tetragonal CsHg2Li3S4 (I-4m2) | DFT (r2SCAN) | mass density 4.91 g cm⁻³ | energy relative to competing phases 38 meV per atom | atomization energy per atom 2.81 eV atom⁻¹
tetragonal Al2BaSe4 (P4/nbm) | r2SCAN+rVV10 | mass density 4.23 g cm⁻³ | energy relative to competing phases -56 meV per atom | atomization energy per atom 4.45 eV atom⁻¹ [experiment: Al2BaSe4 (P4/nnc): density = 4.18 g/cm³ (directly measured density)]